- self-trapped holes (a peroxide at charge +2) in amorphous InGaZnO4 of low density (4.75 g/cm³), on atoms within a few Å of an O site at the top of the valence band, originally bonded to Zn at 1.91 Å, Zn at 1.98 Å, In at 2.06 Å: HISS (remark: a learned potential made the glass; not checked against measurements, and a related check on crystals missed; one site in one model) (2+/0) CTL below the CBM 2.38 eV, (2+/0) CTL above the VBM 1.23 eV
- SiCl<sub>2</sub>I<sub>2</sub> adsorbed on the Co/Si-terminated CoSi(100) surface: rev-vdW-DF2 (remark: this method missed its lab check; an adsorbed state has a lower form, perhaps behind a barrier) adsorbate binding energy (negative = attractive) -1.45 eV, formation energy with HCl(g), SiH<sub>4</sub>(g), HI(g) and H<sub>2</sub>(g) as reference species -4.32 eV